Computed values

- hydroxylated α-cristobalite SiO2(101) surface with a single-silanol density of 4.9 OH/nm², etch step (*O)3Si(OH) + HF(g) + HF(g) → (*O)3SiF + HF(g) + H2O(g) (HF replacing OH, with a second HF as the proton's relay), 1.63 nm² cell: transition-state theory on HSE06-D3(BJ)//r2SCAN+rVV10 (remark: r2SCAN+rVV10 missed its lab check on barriers) log10 of the kinetic constant in s⁻¹ for the adsorbed molecule passing over the barrier at 25 °C -5.8, log10 of the kinetic constant in s⁻¹ for the adsorbed molecule passing over the barrier at 250 °C 1.7, log10 of the kinetic constant in s⁻¹ for the adsorbed molecule passing over the barrier at 600 °C 5.6